* Co1 Cu4 Pd1 Zn6 (space group #139): r2SCAN+rVV10 density of states within about 0.4 eV of the Fermi level 0.327 states/eV per atom